At the ωB97M-V/SMD//B3LYP-D4 with no outer waters level, the aqueous species Al(C2H3O2)2(H2O)4⁺ (octahedral, singlet, ligand bound by 2 carboxyl O; ligand, in any protonation state: acetate) shows a highest occupied MO energy of -10.676 eV, an ε_LUMO (orbital may be diffuse) of 0.435 eV, a continuum solvation energy of -327.1 kJ mol⁻¹ and a magnitude of the dipole moment with the center of mass as origin of 12.70 D.
At the ωB97M-V/SMD//B3LYP-D4 with no outer waters level, aqueous [Co(NH3)(H2O)5]³⁺ (octahedral, singlet) shows a highest occupied MO energy of -13.021 eV, an ε_LUMO (orbital may be diffuse) of -1.366 eV, a continuum solvation energy of -2020.3 kJ mol⁻¹ and a magnitude of the dipole moment with the center of mass as origin of 5.36 D.
At the ωB97M-V/SMD//B3LYP-D4 with no outer waters level, [TiF4(H2O)2] (solvent: water) (oct., spin mult. 1) shows a highest occupied MO energy of -12.472 eV, an ε_LUMO (orbital may be diffuse) of -0.267 eV, a continuum solvation energy of -114.4 kJ mol⁻¹ and a molecular electric dipole moment of 11.75 D.
At the ωB97M-V/SMD//B3LYP-D4 with no outer waters level, aqueous [VOF2(OH)(H2O)2] (distorted octahedral, singlet) shows a highest occupied MO energy of -11.881 eV, an ε_LUMO (orbital may be diffuse) of -0.854 eV, a continuum solvation energy of -108.7 kJ mol⁻¹ and a molecular electric dipole moment of 10.64 D.
At the ωB97M-V/SMD//B3LYP-D4 with no outer waters level, aqueous [Sc(C2H5NO2)(OH)(H2O)4]²⁺ (pentagonal bipyramidal, singlet, ligand bound by 2 carboxyl O, protonated at amine N; ligand, in any protonation state: glycinate) shows a highest occupied MO energy of -11.045 eV, an ε_LUMO (orbital may be diffuse) of 0.383 eV, a continuum solvation energy of -892.3 kJ mol⁻¹ and a magnitude of the dipole moment with the center of mass as origin of 14.50 D.
At the ωB97M-V/SMD//B3LYP-D4 with no outer waters level, [CaCl(OH)(H2O)5] (solvent: water) (distorted pentagonal bipyramidal, singlet) shows a highest occupied MO energy of -9.657 eV, an ε_LUMO (orbital may be diffuse) of 0.428 eV, a continuum solvation energy of -219.9 kJ mol⁻¹ and a molecular electric dipole moment of 20.00 D.
According to ωB97M-V/SMD//B3LYP-D4 with no outer waters, aqueous [Ru(C6H4O2)(OH)(H2O)3] (octahedral, doublet, ligand bound by 2 phenolic O; ligand, in any protonation state: catecholate) has a highest occupied MO energy of -7.308 eV, an ε_LUMO (orbital may be diffuse) of 0.047 eV, a continuum solvation energy of -194.3 kJ mol⁻¹ and a molecular electric dipole moment of 14.32 D.
At the ωB97M-V/SMD//B3LYP-D4 with no outer waters level, the [Sc(OH)(H2O)5]2+ cation in aqueous media (oct., spin mult. 1) shows a highest occupied MO energy of -11.466 eV, an ε_LUMO (orbital may be diffuse) of 0.328 eV, a continuum solvation energy of -924.5 kJ mol⁻¹ and a magnitude of the dipole moment with the center of mass as origin of 8.28 D.